Ta at the (210)[001] Σ5 STGB of bcc W, occupying W lattice sites, 1.11 solutes per nm²
functional: LAK + Landauer transport
remark: the same calculation in r2SCAN missed its lab check on pure metals' clean boundaries; may not be converged
segregation-induced change in GB specific resistance: 0 fΩ m²
Sharvin-corrected specific resistance: 1.59 fΩ m²
mean electron reflection probability: 54.4 %
area-normalised Landauer conductance, G/A: 0.3408 ×10¹⁵ S/m²

Ag at the Σ9 (221)[1-10] symmetric tilt boundary in face-centred cubic Rh, occupying Rh lattice sites, 1.15 solutes per nm²
functional: r²SCAN + Landauer transport
remark: this method missed its lab check on pure metals' clean boundaries; may not be converged
segregation-induced change in GB specific resistance: 0.025 fΩ m²
Sharvin-corrected specific resistance: 0.429 fΩ m²
mean electron reflection probability: 49.2 %
area-normalised Landauer conductance, G/A: 1.146 ×10¹⁵ S/m²

Ni solute at the Σ = 7 (111) twist boundary in face-centred cubic Cu, occupying Cu lattice sites, 0.86 solutes per nm²
functional: r²SCAN + Landauer transport
remark: this method missed its lab check on pure metals' clean boundaries; the solute hardly binds there; the solute's site lies off the boundary plane; the solute changed the boundary's structure; may not be converged
segregation-induced change in GB specific resistance: 0.011 fΩ m²
Sharvin-corrected specific resistance: 0.115 fΩ m²
mean electron reflection probability: 11.4 %
area-normalised Landauer conductance, G/A: 0.9886 ×10¹⁵ S/m²